At the PBEsol level, tetragonal GeO2(001) surface (4.4 Å film) shows an electron affinity of 6.3 eV.
According to HSE06, alpha-cristobalite-like CO2(001) surface (12.7 Å film) has an electron affinity of 2.8 eV.
At the PBE0@PBE level, Al1 As1 In2 P2(010) surface (Cm) (8.2 Å film) shows an electron affinity of 3.3 eV.
At the r2SCAN level, Bi2 Se3(010) surface (Pnma) (8.2 Å film) shows an electron affinity of 4.2 eV.
At the PBE level, Ga1 O4 P1(100) surface (I-4) (4.9 Å film) shows an electron affinity of 5.1 eV.
According to HSE06@PBE, Hf1 O2(100) surface (P4_2/nmc) (3.6 Å film) has an electron affinity of 1.7 eV. Experimentally, Hf1 O2 (phase not stated) has an electron affinity of 2.5 eV.
According to PBE+D3(BJ), Al2 N1 P1(11-20) surface (R3m) (5.2 Å film) has an electron affinity of 4.3 eV.
According to AM05, ordered In0.6Al0.4P(11-20) surface (R3m) (4.1 Å film) has an electron affinity of 3.5 eV.